Calculated properties

PBEsol on HSE06 geometries gives a B antisite on the N site complexed with a C-for-N substitution (B_N–C_N) in h-boron nitride (at the measured lattice, charge 0, spin 1/2, about C1 symmetry, nucleus: B with 3 B at 1.59 to 1.76 Å and 1 C at 1.87 Å, part of the defect and with the most spin) an isotropic ¹¹B hyperfine coupling a of 12.9 MHz, an axial ¹¹B hyperfine coupling b (A∥ = a + 2b) of 24.0 MHz, a quadrupole coupling eQVzz/h of ¹¹B of -3.70 MHz and a net spin on the atom (in its Voronoi cell) of 0.353 electrons.